DFT results

At the ωB97M-V//ωB97X-D3(BJ) level, the TaCl5⁻ + NH3⁺ ion-pair channel of gas-phase TaCl5(NH3) under electron impact (remark: not checked against measurements) shows a thermochemical threshold E_th(0 K) of 8.60 eV.

At the scalar-relativistic LDA level, a two-atom system of uncharged Sr and Hf in free space (lowest-lying state found, central collision (b = 0), energy in the centre-of-mass frame) (remark: not checked against measurements) shows a classical turning point at 300 eV of 0.931 Å, a classical turning point at 1000 eV of 0.688 Å and a classical turning point at 3000 eV of 0.509 Å.

At the r²SCAN-D4//ωB97X-D3(BJ) level, the gas-phase dissociative ionization e⁻ + CoCp2 → CoCp + Cp⁺ + 2 e⁻ (remark: not checked against measurements; a ground state's spin is unsure) shows a thermochemical threshold E_th(0 K) of 12.18 eV.

According to HSE06 on r²SCAN geometries, an O atom (bonded to 2 In and 1 Ga; 3.95 Å from the defect) at interstitial H (charge -1; as H on metal; nearest metals In at 1.7 Å, In at 2.2 Å, Zn at 2.3 Å, Zn at 3.4 Å and In at 3.5 Å) in amorphous indium gallium zinc oxide with an atomic ratio of In:Ga:Zn = 10:1:1 (remark: such values missed their lab check; a learned potential made the glass; usually not the lowest form at this charge; includes a lasting rearrangement of the glass) has a ¹⁷O quadrupolar coupling constant C_Q of 3.83 MHz.

At the rev-vdW-DF2 level, the band of the umbrella of CH3 bonded to N (mixed with the antisymmetric deformation of CH3 bonded to N; 4 modes per cell) at the reacting site after the step N-H* + SiMe2(NMe2)2 → N-SiMe(NMe2)2* + CH4 on β-Si3N4(0001) covered with NH2 (6.0 nm⁻²) and NH (6.0 nm⁻²) (slab model with a cell area of 1.5 nm²) (remark: such values missed their lab check in r2SCAN+rVV10; the product may have lower forms) shows an intensity-weighted band center in the harmonic approximation of 1415 1/cm.

According to ωB97M-V//ωB97X-D3(BJ), the gas-phase dissociation SnHMe2⁻ → SnMe2 + H⁻ (remark: not checked against measurements) has a ΔE of dissociation at 0 K of 2.79 eV.

According to LAK on r²SCAN geometries, an In atom (bonded to 4 O; 2.52 Å from the defect) at interstitial H (charge -1; as H on metal; nearest metals Ga at 1.5 Å, Zn at 2.5 Å, In at 2.5 Å, Ga at 3.0 Å and Zn at 3.4 Å) in amorphous indium gallium zinc oxide with an atomic ratio of In:Ga:Zn = 1:3:2 (remark: such values missed their lab check, which had only other elements; a learned potential made the glass; usually not the lowest form at this charge) has a C_Q (e²qQ/h) of ¹¹⁵In of 228 MHz.

According to PBE0-D3(BJ)//ωB97X-D3(BJ), the loss of CO from FeBr(CO)2 to give FeBr(CO) in the gas phase (remark: not checked against measurements; a ground state's spin is unsure) has a bond dissociation energy D_0 of 0.85 eV.